the gas-phase dissociative ionization e⁻ + MoCl3(PMe3) → MoCl3 + PMe3⁺ + 2 e⁻ | B2GP-PLYP-D3(BJ)//ωB97X-D3(BJ) (remark: not checked against measurements; a ground state's spin is unsure) | thermodynamic threshold (T = 0 K): 9.30 eV
polar orthorhombic (Pca21) ZrO2 with Al on 3.12% of the cation sites, Ga on 3.12% of the cation sites and compensating vacancies on 1.56% of the O sites, stress-free, one quasi-random Zr30AlGaO63 cell | r2SCAN meta-GGA (remark: not checked against measurements) | orientationally averaged ε∞: 4.94
bare ruthenium(0001), HfCl4 adsorbed on a full inhibitor layer of benzotriazole (bound by benzotriazole → C6H5N3*; 1.9 per nm²), less one molecule per cell,, slab cell with a surface area of 1.57 nm² | transition-state theory on r2SCAN+rVV10 (remark: not checked against measurements; with estimated vibrations) | Arrhenius E_des for intact molecular desorption at 250 °C: 3.04 eV | log10(A_des / s⁻¹) for molecular desorption at 250 °C: 17.6 | log10 of the rate coefficient for molecular desorption in s⁻¹ at 150 °C: -18.6 | log10 of the rate coefficient for molecular desorption in s⁻¹ at 250 °C: -11.7 | log10 of the rate coefficient for molecular desorption in s⁻¹ at 350 °C: -7.0
gas-phase ion-pair formation e⁻ + MeSH → SMe⁺ + H⁻ + e⁻, parent molecule: methanethiol | CCSD(T)//ωB97X-D3(BJ) (remark: not checked against measurements) | thermodynamic threshold (T = 0 K): 12.16 eV